Calculated properties

According to RPBE, Cl<sub>2</sub> on θ = 0.5 ML O (threefold hollows, 2×1) on Mo(110) (coverage 0.89 per nm², reacted: split into 2 × Cl (on Mo), 1 Cl-Cl bond opened) has a shortest bond from adsorbate Cl to surface Mo of 2.50 Å.